## scandium-doped tetragonal ZrO2 (space group P42/nmc) with Sc on 12.5% of its cation sites and compensating vacancies on 3.12% of its O sites, epitaxially strained to the (001) plane of the polar phase at +2% biaxial strain, in its own lowest-energy orientation, single Zr28Sc4O62 SQS
r²SCAN+rVV10 results
remark: the tetragonal cell is distorted, and is tetragonal only on average
mean Born effective charge of Sc: 3.81 e
mean Born effective charge of Zr: 5.17 e
mean Born effective charge of O: -2.58 e

## polar orthorhombic (Pca21) Hf0.5Zr0.5O2 with Sc on 6.25% of the cation sites and Cl on 3.12% of the anion sites, stress-free, one quasi-random Hf15Zr15Sc2O62Cl2 cell
r²SCAN+rVV10 results
mean Born effective charge of Sc: 3.92 e
mean Born effective charge of Hf: 5.25 e
mean Born effective charge of Zr: 5.31 e
mean Born effective charge of O: -2.64 e
mean Born effective charge of Cl: -1.16 e